Computed values

r2SCAN run on Nb1 S1 W1 (P4/nmm) finished: magnetization M = 0.00 μ_B/atom
r2SCAN run on Ca1 H1 Li2 N1 (P3m1) finished: magnetization M = 0.00 μ_B/atom
HSE06 run on lead palladium oxide (Imma) finished: magnetization M = 0.00 μ_B/atom
r2SCAN+rVV10 run on C1 Nb2 Si2 Th1 (P4/mmm) finished: magnetization M = 0.00 μ_B/atom
HSE06 run on B2 Cs1 O6 Ta1 (Cm) finished: magnetization M = 0.00 μ_B/atom
HSE06 run on Ra2HgWO6 (Fm-3m) finished: magnetization M = 0.00 μ_B/atom
r2SCAN+rVV10 run on LuZrSb (P4/nmm) finished: magnetization M = 0.00 μ_B/atom
r2SCAN run on B1 cesium hydride finished: magnetization M = 0.00 μ_B/atom
r2SCAN run on bismuth pentafluoride (I4/m) finished: magnetization M = 0.00 μ_B/atom
r2SCAN run on Ba2 Bi2 O2 Se3 (C2/m) finished: magnetization M = 0.00 μ_B/atom
r2SCAN+rVV10 run on Cr1 O4 Rb1 Tl1 (Pnma) finished: magnetization M = 0.00 μ_B/atom
r2SCAN run on MoTc2Ge (P42/mmc) finished: magnetization M = 0.00 μ_B/atom
r2SCAN run on ordered Sn0.5Ge0.5OsS (Pm) finished: magnetization M = 0.00 μ_B/atom
r2SCAN+D4 run on As1 I1 O4 (P4/n) finished: magnetization M = 0.00 μ_B/atom
r2SCAN run on Be1 I6 Rb2 Sr1 (Cmc2_1) finished: magnetization M = 0.00 μ_B/atom
PBE run on Cl2 H1 K4 (R-3m) finished: magnetization M = 0.00 μ_B/atom
PBEsol run on Cu1 H1 P1 (P4/nmm) finished: magnetization M = 0.00 μ_B/atom
r2SCAN run on double perovskite Cs2NaYI6 (Fm-3m) finished: magnetization M = 0.00 μ_B/atom
PBE run on Al6 Ga4 Sn1 (I4/mmm) finished: magnetization M = 0.00 μ_B/atom
r2SCAN run on AgScS2 (Cmmm) finished: magnetization M = 0.00 μ_B/atom
r2SCAN run on K2WO4 (C2/m) finished: magnetization M = 0.00 μ_B/atom
r2SCAN run on Ta2Ni3S8 (Pbam) finished: magnetization M = 0.00 μ_B/atom
PBEsol run on Ti3In (Pm-3n) finished: magnetization M = 0.00 μ_B/atom
r2SCAN+rVV10 run on B2 Pr1 Rh2 Ru1 (P6_222) (remark: 4f moments left out) finished: magnetization M = 0.00 μ_B/atom